First-principles data

With strained cells' stresses (r2SCAN+rVV10), we obtain for SnP2 in P-421m (temperature: 900, bands: hse06, carriers: holes, doping: 19) a longitudinal modulus used as AMSET input of 77 GPa.
With strained cells' stresses (r2SCAN+rVV10), we obtain for KInSb<sub>4</sub> in C2, no. 5 (temperature: 600, bands: hse06, carriers: electrons, doping: 19) a longitudinal modulus used as AMSET input of 32 GPa.
With strained cells' stresses (r2SCAN+rVV10), we obtain for NaLaSn3Te5 in R3m (temperature: 600, bands: hse06, carriers: electrons, doping: 19) a longitudinal modulus used as AMSET input of 61 GPa.
Calculations on BaCu<sub>2</sub>SiTe<sub>4</sub> in P3<sub>1</sub>21, no. 152 (temperature: 600, bands: hse06, carriers: electrons, doping: 19) with strained cells' stresses (r2SCAN+rVV10) yield a longitudinal modulus used as AMSET input of 72 GPa.
Calculations on Cd<sub>2</sub>Ni<sub>3</sub>O<sub>8</sub> in C2/m, no. 12 (temperature: 600, bands: hse06, carriers: holes, doping: 19) with strained cells' stresses (r2SCAN+U+rVV10) yield a longitudinal modulus used as AMSET input of 249 GPa.
With strained cells' stresses (r2SCAN), we obtain for PtN2 in Pa-3 (temperature: 600, bands: hse06, carriers: electrons, doping: 21) a longitudinal modulus used as AMSET input of 594 GPa.
With strained cells' stresses (r2SCAN+rVV10), we obtain for SiAsTe in Pnna, no. 52 (temperature: 600, bands: hse06, carriers: electrons, doping: 19) a longitudinal modulus used as AMSET input of 42 GPa.
Calculations on ZrSn2Se4 in C2/m with strained cells' stresses (r2SCAN+rVV10) yield a longitudinal modulus used as AMSET input of 33 GPa.
With strained cells' stresses (r2SCAN+rVV10), we obtain for MgHgSn<sub>2</sub>P<sub>4</sub> in I-4, no. 82 a longitudinal modulus used as AMSET input of 107 GPa.
Calculations on ordered Cd<sub>0.5</sub>Zn<sub>0.5</sub>Sb in P2<sub>1</sub>/c, no. 14 with strained cells' stresses (r2SCAN) yield a longitudinal modulus used as AMSET input of 87 GPa.
Calculations on osmium disilicide in Cmce, no. 64 (temperature: 900, bands: hse06, carriers: electrons, doping: 19) with strained cells' stresses (r2SCAN) yield a longitudinal modulus used as AMSET input of 401 GPa.
Calculations on NaSiB<sub>3</sub> in Pnma, no. 62 (temperature: 300, bands: hse06, carriers: electrons, doping: 19) with strained cells' stresses (r2SCAN) yield a longitudinal modulus used as AMSET input of 206 GPa.